Computed values

PBE predicts that HfGeZr$_{2}$O$_{8}$ (space group P1, No. 1) (2/2 superlattice) has an electron effective mass m* of 1.62 mₑ.

PBE predicts that BaSrTi2O6 (space group P4/mmm) (2 + 2 superlattice) has an electron effective mass m* of 0.58 mₑ.

SCAN predicts that GaIn$_{3}$Se$_{2}$S$_{2}$ (space group P3m1, No. 156) has an electron effective mass m* of 0.14 mₑ.

PBEsol gives In$_{2}$IBr (space group C2/m, No. 12) (2/2 superlattice) an electron effective mass m* of 0.19 mₑ.

PBEsol gives LaAl$_{2}$SbO$_{6}$ (space group P4/mmm, No. 123) (2/2 superlattice) an electron effective mass m* of 0.53 mₑ.

PBE gives AlN (space group F-43m) an electron effective mass m* of 0.38 mₑ.

PBEsol predicts that strontium disulfide (SrS$_{2}$) (space group I4/mmm, No. 139) has an electron effective mass m* of 0.91 mₑ.

PBE gives CdMgO$_{2}$ (space group Cm, No. 8) an electron effective mass m* of 0.22 mₑ.

GLLB-SC gives Zn$_{6}$SSe$_{5}$ (space group Cm, No. 8) an electron effective mass m* of 0.13 mₑ.

In the lab, AgCl (Fm-3m) shows an electron mass of 0.43 m_e (polaron mass, cyclotron resonance). PBEsol gives chlorargyrite (silver chloride) an electron effective mass m* of 0.25 mₑ.

r²SCAN gives orthorhombic silicon disulfide an electron effective mass m* of 0.88 mₑ.

LDA predicts that BaSrCuO2Br (space group R3m) (1 + 1 superlattice) (remark: doubtful) has an electron effective mass m* of 0.98 mₑ.

PBE gives WSeS (space group P-6m2) (2 + 2 superlattice) (remark: doubtful) an electron effective mass m* of 0.43 mₑ.

r²SCAN predicts that GaInSeS (space group Pm, No. 6) (3/3 superlattice) (remark: doubtful: the k-points may have missed a band edge, or a crossing of bands) has an electron effective mass m* of 0.30 mₑ.

r²SCAN+D3(BJ) gives SiGeS$_{4}$ (space group Pccm, No. 49) (1/1 superlattice) an electron effective mass m* of 0.84 mₑ.

PBEsol predicts that ZnCd$_{3}$Te$_{2}$Se$_{2}$ (space group Pm, No. 6) has an electron effective mass m* of 0.06 mₑ.